{"compound": "amorphous In-Ga-Zn oxide (In:Ga:Zn = 1:1:4)", "system": "O atom (neighbours Zn at 1.92 Å (which has 4 O), Zn at 1.97 Å (4 O), Zn at 2.03 Å (3 O), Zn at 2.04 Å (4 O); 3.44 Å from the defect) at an O vacancy (charge 0; the missing O was bonded to 4 Zn; nearest metals Zn at 1.6 Å, Zn at 1.9 Å, Zn at 1.9 Å, Zn at 3.0 Å and In at 3.6 Å)", "method": "r2SCAN with a full core hole", "remark": "such values missed their lab check; a learned potential made the glass", "E_onset(with defect) − E_onset(without defect) for the same atom's O K-edge absorption [eV]": -0.19, "defect-induced shift of the same atom's O K-edge absorption centroid [eV]": -0.31}
{"compound": "a free-standing (111) film of 6 cation layers cut from cubic (fluorite, Fm-3m) CeO2", "system": "1×2 cell, bare, doped with 2 Gd for Ce and 1 O vacancy per 102 Å² cell, dopants in the middle layers", "method": "PBEsol on r2SCAN+rVV10 geometries", "remark": "not checked against measurements", "solution energy (taking up bixbyite Gd2O3 and giving off fluorite CeO2) [eV per Gd]": 0.288, "vacuum-level step change abs(ΔE_vac(doped) − ΔE_vac(undoped)) [eV]": 0.10}
{"compound": "reaction Ni(dmap)2* → Ni(CH3N(CH3)CHCH(CH3)O)(dmap)* + H* on Ni/Si-terminated NiSi(111) precovered with 2.6 Si per nm²", "system": "1.54 nm² cell, dmap: 1-dimethylamino-2-propoxide", "method": "r2SCAN+rVV10//rev-vdW-DF2", "remark": "the same calculation in rev-vdW-DF2 missed its lab check on clean surfaces' barriers; the clean surface was searched harder than the layer; it binds differently on the clean surface", "change in apparent activation energy relative to the clean surface, both measured from the gas phase [eV]": 3.06}
{"compound": "gaseous ScCl3(AsH3)", "system": "name: (arsine)trichloroscandium", "method": "binary-encounter-Bethe (BEB) theory on G0W0 levels//ωB97X-D3(BJ)", "remark": "not checked against measurements", "total EI cross section (100 eV) [Å²]": 18.0, "total EI cross section (200 eV) [Å²]": 13.7, "total EI cross section (500 eV) [Å²]": 7.82, "total EI cross section (1000 eV) [Å²]": 4.68}
{"compound": "HfO2", "space_group": "Pca21", "system": "polar orthorhombic structure, axes b < c < a, in shear on (001) along [100], other stresses relaxed", "method": "DFT-r2SCAN", "remark": "past the peak, where the crystal may have given way", "strain normal to the shear plane at 7.9% shear strain [%]": 0.4}
{"compound": "SiO2 (amorphous, free surface OH: 1.4 nm⁻²)", "system": "etch step (*O)Si(OH)3 + H2O(g) + H2O(g) → *OH + H2O(g) + Si(OH)4(g) (H2O breaking the last Si-O back bond, with a second H2O as the proton's relay; once the site has reacted with 2 H2O), at the silicon atom originally bound to oxygen at 1.62, 1.62, 1.63 and 1.64 Å, with the 1.64 Å bond being cleaved, 1.45 nm² slab model", "method": "transition-state theory on HSE06-D3(BJ)//r2SCAN+rVV10 with a ωB97M-V cluster correction", "remark": "r2SCAN+rVV10 missed its lab check on barriers; a higher saddle may lie on the way; one patch of a glass that a learned potential made; one site of one small amorphous model; the products lie above the transition state; the surface is metastable, as it has a lower form", "log10(k/s⁻¹) for barrier crossing from the adsorbed state at 25 °C": -7.7, "log10(k/s⁻¹) for barrier crossing from the adsorbed state at 250 °C": 0.6, "log10(k/s⁻¹) for barrier crossing from the adsorbed state at 600 °C": 5.0}
{"compound": "wurtzite AlN co-doped with Ca (16.7% of cation sites) and Zr (16.7% of cation sites)", "system": "(0001) thin film, in-plane biaxial strain -1%, one Al32Ca8Zr8N48 quasirandom supercell, homogeneous ferroelectric switching along the path through the planar h-BN-like configuration", "method": "DFT-PBEsol", "remark": "the same calculation in r2SCAN+rVV10 missed its lab check; real films switch at far lower fields", "intrinsic coercive field from the maximum slope of the switching path, forward [MV/cm]": 28.1, "intrinsic coercive field for backward switching, from the steepest slope of the energy path [MV/cm]": 28.4}
{"compound": "In-Zn-O in the amorphous phase (In:Zn at. ratio 5:1)", "system": "O atom (bonded to 4 In; 3.32 Å from the defect) at interstitial H (charge +1; as a hydroxyl; nearest metals In at 2.5 Å, In at 2.6 Å, In at 2.7 Å, In at 2.8 Å and In at 3.2 Å)", "method": "DFT-r2SCAN", "remark": "not checked against measurements; a learned potential made the glass; without the cell's charged background, about 0.2 eV higher per unit of positive charge; with the core hole its sign may differ", "initial-state O 1s core-level binding energy shift relative to the O average in the defect-free film [eV]": 0.08, "initial-state O 1s core-level binding energy shift relative to the same atom in the defect-free structure [eV]": 0.13}
{"compound": "Al3Sc", "space_group": "Pm-3m", "system": "interstitial C next to a vacancy of Al", "method": "DFT-r2SCAN", "remark": "not checked against measurements", "defect formation energy relative to the lowest-energy C site at the Al-rich limit where a native defect becomes spontaneous [eV]": 1.55, "defect formation energy relative to the lowest-energy C site at the Sc-rich limit where a native defect becomes spontaneous [eV]": 0.69, "formation energy relative to the most stable C site, at the midpoint of the chemical potential range [eV]": 1.12}
{"compound": "elementary step C6H6* + O* → cyclo-CCHCHCHCHCH* + OH* over Ir(100)", "method": "optB88-vdW//rev-vdW-DF2", "remark": "the same calculation in rev-vdW-DF2 missed its lab check", "activation energy relative to the separately adsorbed reactants [eV]": 1.17}
{"compound": "zinc-blende GaP", "space_group": "F-43m", "system": "N on P's site next to a vacancy of Ga, charge -2, spin 1/2, about C1 symmetry, nucleus: N with 3 Ga at 1.91 Å, part of the defect, 4.11 Å from the atom with the most spin", "method": "DFT-HSE06", "¹⁴N isotropic hyperfine coupling constant [MHz]": -0.16, "¹⁴N dipolar HFCC A_dip (A∥ = A_iso + 2A_dip) [MHz]": 0.13, "quadrupolar coupling constant CQ for nitrogen-14 [MHz]": -3.55, "asymmetry parameter η": 0.03, "Voronoi spin population of the atom [electrons]": 0.003, "local p-channel spin population (PAW-sphere projection) [electrons]": 0.001}
{"compound": "ditungsten carbide", "space_group": "P-31m", "system": "manganese diffusing by the vacancy mechanism, substituting for W, as a complex with a vacant W site", "method": "optB86b-vdW on r2SCAN geometries", "remark": "the same calculation in r2SCAN missed its lab check; a lower path may be missing", "activation energy of diffusion at a fixed vacancy concentration [eV]": 2.42}